ordered Mg₀.₅Zn₀.₅Se in P-4m2, potassium atom occupying a zinc lattice site, ordered alloy
functional: DD-RSH-CAM
remark: a lower state may be missing; a charge may not be stable; this method missed its lab check on levels
zero-phonon line energy E_ZPL for capture of an electron by the defect with charge 0: 2.88 eV
structural relaxation energy after a defect of charge 0 captures an electron: 0.44 eV
average vibrational quantum for electron capture by a centre of charge 0: 27 meV
Huang–Rhys factor S (lower bound, electron capture, q = 0): 16.5
classical activation energy for non-radiative electron capture by a centre of charge 0: 3.34 eV
photoluminescence peak energy for radiative recombination of a conduction-band electron with the defect in charge state 0: 2.44 eV

3R-MoS2, Pd(Mo) center
functional: DFT-HSE06
remark: a lower state may be missing
zero-phonon line energy E_ZPL for capture of an electron by the defect with charge 0: 0.78 eV
structural relaxation energy after a defect of charge 0 captures an electron: 0.03 eV
photoluminescence peak energy for radiative recombination of a conduction-band electron with the defect in charge state 0: 0.75 eV
PL band width W(300 K) for electron capture by the 0 state: 0.10 eV

Al4Sb3As in P-43m, P on Al's site, an ordered alloy
functional: DD-RSH-CAM
zero-phonon line energy E_ZPL for capture of an electron by the defect with charge +1: 0.81 eV
structural relaxation energy after a defect of charge +1 captures an electron: 0.16 eV
average vibrational quantum for electron capture by a centre of charge +1: 22 meV
Huang–Rhys factor S (lower bound, electron capture, q = +1): 7.2
classical activation energy for non-radiative electron capture by a centre of charge +1: 0.65 eV
photoluminescence peak energy for radiative recombination of a conduction-band electron with the defect in charge state +1: 0.65 eV

Ge4Se3S in P-1, Sn(Se) center, an ordered alloy, on the 2i site with 3 Ge neighbours at a mean 2.57 Å
functional: DFT-HSE06
remark: a charge may not be stable; a lower state may be missing
zero-phonon line for hole capture in charge state -1: 0.82 eV
dFC (hole capture, initial charge state -1): 0.20 eV
average vibrational quantum for hole capture by a center of charge -1: 17 meV
lower bound on the Huang–Rhys factor S for hole capture in charge state -1: 12.2
classical activation energy for non-radiative capture of a hole by the defect with charge -1: 0.47 eV
luminescence band maximum for radiative capture of a hole by the defect with charge -1: 0.62 eV

InAl3As4 in P-43m, Rh on Al's site, an ordered alloy
functional: DD-RSH-CAM
zero-phonon line energy E_ZPL for capture of an electron by the defect with charge +1: 1.72 eV
structural relaxation energy after a defect of charge +1 captures an electron: 0.14 eV
average vibrational quantum for electron capture by a centre of charge +1: 26 meV
Huang–Rhys factor S (lower bound, electron capture, q = +1): 5.6
classical activation energy for non-radiative electron capture by a centre of charge +1: 4.28 eV
photoluminescence peak energy for radiative recombination of a conduction-band electron with the defect in charge state +1: 1.57 eV

In4AsP3 in P-43m, Fe(i) center, an ordered alloy
functional: DFT-HSE06
remark: a lower state may be missing; this method missed its lab check on levels
zero-phonon line for hole capture in charge state +1: 0.64 eV
dFC (hole capture, initial charge state +1): 0.20 eV
average vibrational quantum for hole capture by a center of charge +1: 24 meV
lower bound on the Huang–Rhys factor S for hole capture in charge state +1: 8.0
classical activation energy for non-radiative capture of a hole by the defect with charge +1: 0.25 eV
luminescence band maximum for radiative capture of a hole by the defect with charge +1: 0.45 eV

cubic ZnTe, Bi(Zn) center
functional: DFT-HSE06
zero-phonon line for hole capture in charge state 0: 1.51 eV
dFC (hole capture, initial charge state 0): 0.49 eV
average vibrational quantum for hole capture by a center of charge 0: 10 meV
lower bound on the Huang–Rhys factor S for hole capture in charge state 0: 50.0
classical activation energy for non-radiative capture of a hole by the defect with charge 0: 0.54 eV
luminescence band maximum for radiative capture of a hole by the defect with charge 0: 1.03 eV

yttrium aluminum garnet (Al5Y3O12), Cu(Al) center, on the 16a site with 6 O neighbours at a mean 1.92 Å
functional: DD-RSH-CAM
remark: this method missed its lab check on levels
zero-phonon line energy E_ZPL for capture of an electron by the defect with charge 0: 4.86 eV
structural relaxation energy after a defect of charge 0 captures an electron: 1.43 eV
average vibrational quantum for electron capture by a centre of charge 0: 77 meV
Huang–Rhys factor S (lower bound, electron capture, q = 0): 18.5
classical activation energy for non-radiative electron capture by a centre of charge 0: 2.06 eV
photoluminescence peak energy for radiative recombination of a conduction-band electron with the defect in charge state 0: 3.43 eV

indium aluminum nitride (InAl7N8) in Cm, vanadium replacing In, an ordered alloy
functional: DD-RSH-CAM
remark: this method missed its lab check on levels
zero-phonon line energy E_ZPL for capture of an electron by the defect with charge +1: 2.88 eV
structural relaxation energy after a defect of charge +1 captures an electron: 0.91 eV
average vibrational quantum for electron capture by a centre of charge +1: 97 meV
Huang–Rhys factor S (lower bound, electron capture, q = +1): 9.4
classical activation energy for non-radiative electron capture by a centre of charge +1: 1.07 eV
photoluminescence peak energy for radiative recombination of a conduction-band electron with the defect in charge state +1: 1.97 eV

InAl3P4 in P-43m, F on P's site, an ordered alloy
functional: r2SCAN with HSE06 band edges
zero-phonon line energy E_ZPL for capture of an electron by the defect with charge +2: 1.37 eV
structural relaxation energy after a defect of charge +2 captures an electron: 0.49 eV
average vibrational quantum for electron capture by a centre of charge +2: 18 meV
Huang–Rhys factor S (lower bound, electron capture, q = +2): 26.7
classical activation energy for non-radiative electron capture by a centre of charge +2: 0.40 eV
PL band width W(300 K) for electron capture by the +2 state: 0.38 eV

hexagonal La2O3 in P-3m1, Ir on La's site
functional: DFT-HSE06
zero-phonon line for hole capture in charge state -1: 2.70 eV
dFC (hole capture, initial charge state -1): 1.04 eV
average vibrational quantum for hole capture by a center of charge -1: 63 meV
lower bound on the Huang–Rhys factor S for hole capture in charge state -1: 16.6
classical activation energy for non-radiative capture of a hole by the defect with charge -1: 0.66 eV
luminescence band maximum for radiative capture of a hole by the defect with charge -1: 1.66 eV

Al8SbAs7 in F-43m, Au(Al) center, an ordered alloy, on the 16e site with 3 As + 1 Sb neighbours at a mean 2.49 Å
functional: r2SCAN with HSE06 band edges
zero-phonon line energy E_ZPL for capture of an electron by the defect with charge 0: 0.96 eV
structural relaxation energy after a defect of charge 0 captures an electron: 0.13 eV
average vibrational quantum for electron capture by a centre of charge 0: 33 meV
Huang–Rhys factor S (lower bound, electron capture, q = 0): 3.8
classical activation energy for non-radiative electron capture by a centre of charge 0: 1.38 eV
PL band width W(300 K) for electron capture by the 0 state: 0.20 eV

luzonite AlGa3As4 in P-43m, Ta(Ga) center, an ordered alloy
functional: DFT-HSE06
zero-phonon line energy E_ZPL for capture of an electron by the defect with charge +1: 0.95 eV
structural relaxation energy after a defect of charge +1 captures an electron: 0.10 eV
photoluminescence peak energy for radiative recombination of a conduction-band electron with the defect in charge state +1: 0.85 eV
PL band width W(300 K) for electron capture by the +1 state: 0.17 eV

rutile GeO2 in P42/mnm, Sc on Ge's site
functional: DFT-HSE06
remark: not checked against measurements
zero-phonon line energy E_ZPL for capture of an electron by the defect with charge 0: 3.53 eV
structural relaxation energy after a defect of charge 0 captures an electron: 1.24 eV
average vibrational quantum for electron capture by a centre of charge 0: 63 meV
Huang–Rhys factor S (lower bound, electron capture, q = 0): 19.6
classical activation energy for non-radiative electron capture by a centre of charge 0: 1.06 eV
photoluminescence peak energy for radiative recombination of a conduction-band electron with the defect in charge state 0: 2.29 eV

MgZnO2 in Pmc21, Pt on Mg's site, an ordered alloy
functional: DD-RSH-CAM
zero-phonon line for hole capture in charge state 0: 3.38 eV
dFC (hole capture, initial charge state 0): 1.04 eV
average vibrational quantum for hole capture by a center of charge 0: 61 meV
lower bound on the Huang–Rhys factor S for hole capture in charge state 0: 17.2
classical activation energy for non-radiative capture of a hole by the defect with charge 0: 1.30 eV
luminescence band maximum for radiative capture of a hole by the defect with charge 0: 2.33 eV

Ga3AlP4 in P-43m, Mo on Al's site, an ordered alloy
functional: r2SCAN with HSE06 band edges
zero-phonon line energy E_ZPL for capture of an electron by the defect with charge +1: 1.19 eV
structural relaxation energy after a defect of charge +1 captures an electron: 0.11 eV
PL band width W(300 K) for electron capture by the +1 state: 0.18 eV